{"compound": "hydrogen–vacancy complex (one H in V_O) in low-density amorphous InGaZnO₄ with ρ = 4.75 g/cm³", "system": "defect charge -1, H lying 2.50 Å from the closest O and bound to Ga at 1.59 and 2.18 Å and to In at 2.37 Å", "method": "r2SCAN", "remark": "a learned potential made the glass; this method's wavenumbers just missed their lab check", "highest harmonic vibrational frequency of H [cm^-1]": 1787, "Bader charge on H [e]": -0.47}
{"compound": "hydrogen-occupied oxygen vacancy (one H) in a-In-Ga-Zn-O, metal atomic ratio In:Ga:Zn = 3:1:1", "system": "H attached to In (1.85 Å) and a second In (2.10 Å), 2.49 Å from the closest O, charge state q = -1", "method": "r2SCAN", "remark": "a learned potential made the glass; this method's wavenumbers just missed their lab check", "highest harmonic vibrational frequency of H [cm^-1]": 1406, "Bader charge on H [e]": -0.48}
{"compound": "hydrogen-occupied oxygen vacancy (one H) in a-In-Ga-Zn-O, metal atomic ratio In:Ga:Zn = 1:2:1", "system": "H attached to Ga (1.58 Å) and a second Ga (1.98 Å), 2.35 Å from the closest O, charge state q = -1", "method": "r2SCAN", "remark": "a learned potential made the glass; this method's wavenumbers just missed their lab check", "highest harmonic vibrational frequency of H [cm^-1]": 1845, "Bader charge on H [e]": -0.45}
{"compound": "H_i in a-In-Ga-Zn-O (In:Ga:Zn = 1:3:2)", "system": "charge -1, H coordinated to Ga at 1.54 Å, nearest-neighbour O of H at 2.44 Å", "method": "r2SCAN", "remark": "a learned potential made the glass; this method's wavenumbers just missed their lab check", "highest harmonic vibrational frequency of H [cm^-1]": 1980, "Bader charge on H [e]": -0.40}
{"compound": "hydrogen-occupied oxygen vacancy (one H) in a-In-Ga-Zn-O, metal atomic ratio In:Ga:Zn = 2:1:2", "system": "charge +1, H coordinated to In at 1.76 Å, nearest-neighbour O of H at 2.65 Å", "method": "r2SCAN", "remark": "a learned potential made the glass; this method's wavenumbers just missed their lab check", "highest harmonic vibrational frequency of H [cm^-1]": 1632, "Bader charge on H [e]": -0.39}
{"compound": "substitutional H on an O site in amorphous indium gallium oxide (In/Ga = 2/1)", "system": "H attached to In (1.88 Å) and a second In (2.07 Å), 2.55 Å from the closest O, charge state q = -1", "method": "r2SCAN", "remark": "a learned potential made the glass; this method's wavenumbers just missed their lab check", "highest harmonic vibrational frequency of H [cm^-1]": 1358, "Bader charge on H [e]": -0.50}
{"compound": "substitutional H on an O site in amorphous indium zinc oxide (In/Zn = 5/1)", "system": "defect charge +1, three In–H bonds of 1.89, 1.98 and 2.00 Å, nearest O at 2.39 Å from H", "method": "r2SCAN", "remark": "a learned potential made the glass; this method's wavenumbers just missed their lab check", "highest harmonic vibrational frequency of H [cm^-1]": 1475, "Bader charge on H [e]": -0.48}
{"compound": "hydrogen-occupied oxygen vacancy (one H) in a-In-Ga-Zn-O, metal atomic ratio In:Ga:Zn = 2:3:1", "system": "H attached to Zn (1.65 Å) and a second Zn (1.68 Å), 2.54 Å from the closest O, charge state q = +1", "method": "r2SCAN", "remark": "a learned potential made the glass; this method's wavenumbers just missed their lab check", "highest harmonic vibrational frequency of H [cm^-1]": 1491, "Bader charge on H [e]": -0.45}
{"compound": "substitutional H on an O site in amorphous indium zinc oxide (In/Zn = 1/1)", "system": "charge state +1, H–Zn bond 1.73 Å, H–In bonds 2.14 and 2.23 Å, shortest H–O distance 2.67 Å", "method": "r2SCAN", "remark": "a learned potential made the glass; this method's wavenumbers just missed their lab check", "highest harmonic vibrational frequency of H [cm^-1]": 1276, "Bader charge on H [e]": -0.50}
{"compound": "H_i in a-In-Ga-Zn-O (In:Ga:Zn = 2:1:3)", "system": "H bound to Zn/In at 1.62/1.89 Å, q = -1, no O closer to H than the one at 2.24 Å", "method": "r2SCAN", "remark": "a learned potential made the glass; this method's wavenumbers just missed their lab check", "highest harmonic vibrational frequency of H [cm^-1]": 1567, "Bader charge on H [e]": -0.41}
{"compound": "interstitial H in amorphous In-Ga-Zn oxide (In:Ga:Zn = 4:1:1)", "system": "charge -1, with H bonded to Zn at 1.66 Å, In at 2.07 Å, and 2.55 Å from the nearest O", "method": "r2SCAN", "remark": "a learned potential made the glass; this method's wavenumbers just missed their lab check", "highest harmonic vibrational frequency of H [cm^-1]": 1417, "Bader charge on H [e]": -0.45}
{"compound": "hydrogen-occupied oxygen vacancy (one H) in a-In-Ga-Zn-O, metal atomic ratio In:Ga:Zn = 1:3:6", "system": "H attached to Zn (1.64 Å) and a second Zn (1.69 Å), 2.87 Å from the closest O, charge state q = +1", "method": "r2SCAN", "remark": "a learned potential made the glass; this method's wavenumbers just missed their lab check", "highest harmonic vibrational frequency of H [cm^-1]": 1600, "Bader charge on H [e]": -0.42}
{"compound": "substitutional H on an O site in amorphous indium zinc oxide (In/Zn = 1/2)", "system": "defect charge +1, three Zn–H bonds of 1.66, 1.82 and 2.21 Å, nearest O at 2.81 Å from H", "method": "r2SCAN", "remark": "a learned potential made the glass; this method's wavenumbers just missed their lab check", "highest harmonic vibrational frequency of H [cm^-1]": 1410, "Bader charge on H [e]": -0.45}
{"compound": "H_i in a-In-Sn-Zn-O (In:Sn:Zn = 3:1:2)", "system": "defect charge -1, three In–H bonds of 1.88, 2.07 and 2.36 Å, nearest O at 2.53 Å from H", "method": "r2SCAN", "remark": "a learned potential made the glass; this method's wavenumbers just missed their lab check", "highest harmonic vibrational frequency of H [cm^-1]": 1421, "Bader charge on H [e]": -0.47}
{"compound": "substitutional H on an O site in amorphous gallium zinc oxide (Ga/Zn = 2/1)", "system": "H attached to Ga (1.79 Å) and a second Ga (1.79 Å), 2.49 Å from the closest O, charge state q = +1", "method": "r2SCAN", "remark": "a learned potential made the glass; this method's wavenumbers just missed their lab check", "highest harmonic vibrational frequency of H [cm^-1]": 1237, "Bader charge on H [e]": -0.48}
{"compound": "one H trapped in an O vacancy in amorphous Ga₂O₃", "system": "H attached to Ga (1.57 Å) and a second Ga (2.07 Å), 2.36 Å from the closest O, charge state q = -1", "method": "r2SCAN", "remark": "a learned potential made the glass; this method's wavenumbers just missed their lab check", "highest harmonic vibrational frequency of H [cm^-1]": 1838, "Bader charge on H [e]": -0.43}